First-principles data

BiSb3As6 in R3m by HSE06+D3 => E_f 0.01 eV per atom
Cu4LiSn in F-43m, No. 216 by r²SCAN => root mean square Fermi velocity 6.67 10⁵ m/s, plasma frequency along the a axis 6.33 eV, plasma energy along the b direction 6.33 eV, c-axis plasma frequency 6.33 eV
CdSe3Zn2 (1 1 0) surface in Cmc21, No. 36 by r²SCAN+rVV10 => surface energy σ 0.48 J/m²
Ca5Sb2Te2 in Cmce, No. 64 by r²SCAN+rVV10 => magnetic moment per atom 0.00 Bohr magnetons per atom
As2Mg2Zn in I41/acd, No. 142 by r²SCAN => G 30 GPa, modulus of elasticity 76 GPa
BF7S (1 0 0) surface in P21/m, No. 11 by r²SCAN+rVV10 => surface energy σ 0.14 J/m²
B4YZr (10-13) surface in P6/mmm, No. 191 by r²SCAN => workfunction 3.06 eV
CuPtGe2O7 in C2/m by r²SCAN+U => E_f -1.34 eV per atom
AgAlTe4Zn2 (1 0 1) surface in I-42m, No. 121 by r²SCAN => surface energy σ 0.37 J/m²
Mo3NO3 in P63/m, No. 176 by r²SCAN => E_f -1.36 eV per atom
Sc2Se3 in Fddd, No. 70 by r²SCAN => density ρ 4.48 g/cm³, energy relative to competing phases -100 meV atom⁻¹, cohesive energy per atom 5.10 eV per atom [experimental value: density 4.55 g/cm³ (Sc2S3 type, orthorhombic, 298 K), cohesive energy 4.91 eV per atom (heats of formation)]
Cu3Sb4Sc3 in I-43d, No. 220 by r²SCAN, of the electrons alone, at long wavelengths => refractive index anisotropy (Δn) 0.000, optical index n 5.440
AsCuLiNaS4 in I-4, No. 82 by r²SCAN+rVV10 => G 14.8 GPa, modulus of elasticity 39.6 GPa
Ca2Fe4GdNaO24Ti8 in Pmm2, No. 25 by r²SCAN+U => calculated lowest direct bandgap 1.47 eV
C40 CrSi2 in P6222, No. 180 by r²SCAN => G 176 GPa, modulus of elasticity 416 GPa [experimental value: shear modulus 147 GPa, Young's modulus 354.6 GPa]
Ca2MgSiTe in P4/nmm, No. 129, temperature: 300 by r²SCAN => c-axis lattice thermal conductivity at 300 K from the Boltzmann transport equation with r2SCAN 1.94 W/m·K